First-principles data

BiSb$_{3}$Se$_{3}$Te$_{3}$ (space group Cm), S substituting for Te (S$_{\mathrm{Te}}$) (site 3 of 3), 1 out of 9 by r2SCAN+D3(BJ) => lattice constant a 7.211 Å, lattice constant b 4.157 Å, lattice constant c 20.10 Å, mean distance from the doped site to its 3 nearest neighbours 2.673 Å, change in volume per atom -1.320 %
Nb$_{4}$C$_{3}$N$_{2}$ (space group C2/m) by GGA-PBE => density of states within about 0.4 eV of the Fermi level 0.229 states/eV per atom